Calculated properties

Li2TeS in Cm; PET-OMat-S (machine-learned potential) (remark: doubtful: the cell and its end members may not have kept one structure); enthalpy of mixing ΔH_mix from the P-1 end members LiS and LiTe: 33.82 meV/atom
Li4Te3S in P1; r²SCAN+D3(BJ)-ATM (remark: doubtful: it includes the strain energy of another functional's geometry); enthalpy of mixing ΔH_mix from the P-1 end members LiS and LiTe: 26.08 meV/atom